We ran r2SCAN meta-GGA on a Ga atom (with a share of the trapped electrons; neighbours O at 1.96, 2.04, 2.10 and 2.20 Å; nearest metal In at 2.74 Å; 3.24 Å from the defect) at interstitial H (charge -1; as a hydroxyl; nearest metals Ga at 2.5 Å, Ga at 2.7 Å, In at 2.8 Å, Ga at 3.2 Å and Zn at 3.2 Å) in amorphous InGaZnO4 (remark: a learned potential made the glass; it may ionize in a larger cell; metals trap two of the electrons, and in HSE06 such forms are almost never as stable as charge +1; includes a lasting rearrangement of the glass) and found that its change in s-orbital occupation in the atomic sphere relative to the same atom in the defect-free structure is 0.17.
We ran transition-state theory on HSE06-D3(BJ)//r2SCAN+rVV10 with a ωB97M-V cluster correction on the reaction Si2H6(g) → SiH3* + SiH3* (dissociative adsorption; SiH3 goes to the Si atom and SiH3 to the Sn atom) at the two atoms of one dimer (bare Si and bare Sn) on H/Si(001)-(2×1), H-covered everywhere but the reaction site (slab model with a 2.36 nm² lateral cell) (remark: r2SCAN+rVV10 missed its lab check on barriers; one fragment hasn't reached its own site) and found that its base-10 logarithm of the rate constant (s⁻¹) at 800 °C, with the adsorbed state as the initial state is 10.0 and its base-10 logarithm of the rate constant (s⁻¹) at 1000 °C, with the adsorbed state as the initial state is 10.3.
When Cu thermal ALD process [CuCl]3/NH3 on Cu(111) (doses: 10 Pa for 2 s then 100 Pa for 10 s, with 5 s purges) is calculated with a mean-field microkinetic model on optB88-vdW//rev-vdW-DF2 (worse than guessing on published processes) (remark: this model missed its lab check; growth may be false or begin too cold, as the functionals may put it too far downhill; no growth of Cu; that may be false, as this functional puts deposition too far uphill), the net Cu GPC at 100 °C is 0.00 atoms/nm² and the net Cu GPC at 200 °C is 0.00 atoms/nm².
When the reaction SiH2Cl* → SiH2* + Cl* (decomposition of an adsorbed fragment; the group's Cl moves to a surface Si atom that is two bonds from its site, and its Si atom bonds to a surface Si atom that is bonded to its site) at neighbouring atoms of two dimers in one row (Si-SiH2Cl and Si-Cl) on otherwise clean silicon (001)-(2×1) surface (slab model with a 2.36 nm² lateral cell) is calculated with transition-state theory on RPBE//r2SCAN+rVV10 (remark: r2SCAN+rVV10 missed its lab check on barriers; a spin crossing wasn't calculated; its electronic state is in doubt), the decadic logarithm of the kinetic constant for passing over the barrier, k in s⁻¹, at 400 °C is 6.8, the decadic logarithm of the kinetic constant for passing over the barrier, k in s⁻¹, at 600 °C is 8.0, the decadic logarithm of the kinetic constant for passing over the barrier, k in s⁻¹, at 800 °C is 8.8 and the decadic logarithm of the kinetic constant for passing over the barrier, k in s⁻¹, at 1000 °C is 9.3.
We ran DFT (PBEsol) on La3Pd4Zn4 [#71] (crystal structure from r²SCAN, cell edges a, b, c in order of increasing length) and found that its ballistic-limit conductance per cross-sectional area, current crossing the (001) plane is 0.327 ×10¹⁵ S/m², its ballistic-limit conductance per cross-sectional area, current crossing the (100) plane is 0.499 ×10¹⁵ S/m², its ballistic-limit conductance per cross-sectional area, current crossing the (010) plane is 0.397 ×10¹⁵ S/m², its ballistic-limit conductance per cross-sectional area, current crossing the (110) plane is 0.493 ×10¹⁵ S/m², its ballistic-limit conductance per cross-sectional area, current crossing the (101) plane is 0.492 ×10¹⁵ S/m² and its ballistic-limit conductance per cross-sectional area, current crossing the (011) plane is 0.385 ×10¹⁵ S/m².
When Pt2ZrIn [Fm-3m] (r2SCAN structure) is calculated with PBEsol + Boltzmann transport with a constant mean free path (remark: the same calculation in r2SCAN missed its lab check; the lattice has imaginary phonons at 295 K in one or more functionals), the Hall carrier density at 295 K from the absolute value of the average Hall coefficient is 117 ×10²² cm⁻³ and the μ_Hall/ℓ (T = 295 K, MFP ℓ in nm) is 0.0531 cm²/Vs.
We ran ωB97X-D3(BJ) on the reactant complex of the gas-phase ligand exchange MoCl4 + Zn(C2H5)2 → Mo(C2H5)Cl3 + Zn(C2H5)Cl (triplet) and found that its net unpaired spin population on the atoms from the first reactant is 1.93.
We ran scalar-relativistic r2SCAN on an isolated neutral Ne–Hf atom pair (lowest electronic state identified) and found that its energy of the second-lowest electron configuration found relative to the lowest at r = 1.2 Å is 0.73 eV, its energy of the second-lowest electron configuration found relative to the lowest at r = 1.3 Å is 0.74 eV, its energy of the second-lowest electron configuration found relative to the lowest at r = 1.4 Å is 0.69 eV, its energy of the second-lowest electron configuration found relative to the lowest at r = 1.5 Å is 0.39 eV, its energy of the second-lowest electron configuration found relative to the lowest at r = 1.6 Å is 0.13 eV and its energy of the second-lowest electron configuration found relative to the lowest at r = 1.8 Å is 0.06 eV.
When interstitial O in amorphous In-Ga-Zn oxide (In:Ga:Zn = 4:1:1) (at a site where it rests at charge 0 as a peroxide ion, with O bonded to In at 2.32 Å, In at 2.35 Å, Zn at 2.49 Å, and O bonded to In at 2.24 Å, In at 2.27 Å, In at 2.62 Å) is calculated with r2SCAN meta-GGA (remark: a learned potential made the glass; not checked against measurements, and a related check on crystals missed; a single hole may be bound too weakly; one site in one model; includes a lasting rearrangement of the glass), the effective correlation energy U_eff is -0.36 eV.
When an In atom (bonded to 6 O; 2.66 Å from the defect) at interstitial H (charge +1; as a hydroxyl; nearest metals Ga at 2.5 Å, In at 2.7 Å, In at 3.0 Å, In at 3.3 Å and Zn at 3.5 Å) in amorphous In-Ga-Zn oxide (In:Ga:Zn = 2:1:1) is calculated with HSE06 on r2SCAN geometries (remark: such values missed their lab check, which had only other elements; a learned potential made the glass), the quadrupole coupling constant C_Q of ¹¹⁵In is 211 MHz.
When antipolar orthorhombic (Pbca) Hf0.5Zr0.5O2 with Si on 6.25% of the cation sites (clamped to the polar phase's (111) plane at +2% biaxial strain, in its own lowest orientation, one quasi-random Hf15Zr15Si2O64 cell) is calculated with HSE06 on r2SCAN+rVV10 geometries (remark: not checked against measurements), the calculated E_gap (counting any defect levels) is 5.2 eV.
We ran RPBE//rev-vdW-DF2 on the reaction CH3C(CH2)CC(CH2)CH3* + O* → CH3C(CH)CC(CH2)CH3* + OH* on the Ru(10-11) surface (remark: not checked against measurements) and found that its reaction energy at infinite separation of the adsorbed species is 0.15 eV.
We ran r2SCAN ΔSCF on r2SCAN+rVV10 geometries on an O atom (in ClMoO2; bonded to Mo) of the adsorbed product of the step O-H* + MoO2Cl2 → O-MoO2Cl* + HCl on hydroxylated β-Ga2O3(010), with 5.8 terminal OH and 5.8 bridging OH per nm² (coverage 0.73 per nm²) (remark: not checked against measurements; the product may have lower forms) and found that its O 1s core-level shift (CLS) from the line of O bound to Mo in gas-phase MoO2Cl2 is -2.24 eV, its O 1s binding-energy shift excluding final-state relaxation, relative to O bound to Mo in gaseous MoO2Cl2 is -0.77 eV and its core-hole screening part of the O 1s CLS relative to O bonded to Mo in an isolated MoO2Cl2 molecule is -1.47 eV.
We ran optB88-vdW//rev-vdW-DF2 on CH3OH on Al/Ni-terminated NiAl(110) (remark: the same calculation in rev-vdW-DF2 missed its lab check on binding energies) and found that its harmonic Gibbs free energy of adsorption at 10 Pa and 200 °C is 0.41 eV, its harmonic Gibbs free energy of adsorption at 10 Pa and 300 °C is 0.64 eV and its harmonic Gibbs free energy of adsorption at 10 Pa and 400 °C is 0.87 eV.
When an As dopant on a N site (As_N) in beta-silicon nitride (charge -1, spin 1/2, on the N site with 3 Si at a mean 1.74 Å, about C1 symmetry, nucleus: N with 3 Si at 1.70 to 1.77 Å, 1.77 Å from the atom with the most spin) is calculated with HSE06 hybrid DFT (remark: this charge is never the stable one), the a_iso(¹⁴N) is 49.2 MHz, the ¹⁴N anisotropic hyperfine constant b (A∥ = a + 2b) is 1.75 MHz, the e²Qq/h (¹⁴N) is -2.35 MHz, the nuclear quadrupole coupling asymmetry η is 0.61, the atomic spin population (Voronoi partitioning) is 0.057 electrons and the s contribution to the site's PAW-sphere spin magnetisation is 0.015 electrons.
When a defect pair of a B dopant on a Ga site and a Zn dopant on a Ga site (B_Ga–Zn_Ga) in hexagonal gallium nitride (charge -1, C1 symmetry, local vibrational mode: the 3rd highest of 8) is calculated with r2SCAN meta-GGA (remark: may lie within the host's longitudinal optical band), the polar angle θ of the displacement relative to c (defect B) is 63 degrees.
When the reaction [C5H7O2]* + HfCl4 → Cl* + [C5H7O2]HfCl3* at a full inhibitor layer of acetylacetone (enol) (bound by Hacac + OH* → C5H7O2* + H2O; 3.6 per nm²) on a-Al2O3 with a surface OH coverage of 7.2 per nm² (1.11 nm² of surface per supercell) is calculated with optB88-vdW//r2SCAN+rVV10 (remark: not checked against measurements; a product has no bond to the surface, and might desorb; one patch of a glass that a learned potential made; the slab has a lower form), the energy change of reaction from isolated reactants to adsorbed products is -1.96 eV.
We ran r2SCAN-D4//ωB97X-D3(BJ) on the gas-phase electron-impact dissociative ionization C2F3Br + e⁻ → CF2⁺ + CFBr + 2e⁻ (parent molecule: bromotrifluoroethylene) and found that its minimum energy thermochemically required for the reaction at 0 K is 14.76 eV.
When In-substitutional Ge in freestanding ML InSe is calculated with dielectric-dependent range-separated hybrid r2SCAN, the stable charge state at midgap Fermi level is 1 e, the most positive stable charge state is 1 e and the minimum stable charge state is -1 e.
We ran BEEF-vdW on rescaled rev-vdW-DF2 geometries on O in place of one Ni atom in the top plane of the Ni-terminated δ-Ni2Si(100) surface (axes b < a < c, O relaxes off the site) (remark: the same calculation in rev-vdW-DF2 missed its lab check on pure metals; the clean slab may be magnetic) and found that its E_sub (O vs. H2O(g) − H2(g), Ni vs. FM solid Ni) is 0.50 eV.
We ran r2SCAN meta-GGA on Be-doped ZnO (P63mc, 6.25% of Zn sites substituted, 2.6×10²¹ cm⁻³) (periodically repeated neutral dopants, lattice constants fixed at the undoped r2SCAN values, no SOC) (remark: not checked against measurements) and found that its valence-band shift ΔE_v relative to the undoped crystal, aligned at the host cores is -0.072 eV, its Bloch character retained by the valence band edge is 87 %, its Be character at the top of the valence band is 0.0 %, its ΔE_C on doping (host-core aligned) is 0.044 eV, its Bloch spectral weight of the CB edge is 99 % and its Be-projected weight of the conduction-band edge is 1.9 %.
When the gas-phase proton-transfer reaction MoF5 + HI → MoF4I + HF is calculated with r2SCAN-D4//ωB97X-D3(BJ) (remark: the same calculation in ωB97M-V missed its lab check on transition metals' reaction enthalpies), the Δ_rH(298 K) is -4.8 kJ mol⁻¹.
When gaseous SnMe3(OCH2CF3) (name: trimethyl(2,2,2-trifluoroethoxo)tin) is calculated with ωB97M-V without VV10//ωB97X-D3(BJ) (remark: not checked against measurements), the mean static electronic polarizability volume α′ is 16.0 Å3.
We ran r2SCAN+rVV10 on the monoclinic P21/c phase of HfO2 with 3.12 cat.% Si and an uncompensated O-vacancy site fraction of 3.12% (fully relaxed, single Hf31SiO62 SQS) and found that its effective coordination number of silicon is 2.0, its mean bond length around Si is 1.749 Å, its effective coordination number of hafnium is 6.6, its mean bond length around Hf is 2.120 Å, its effective coordination number of oxygen is 3.4 and its mean bond length around O is 2.113 Å.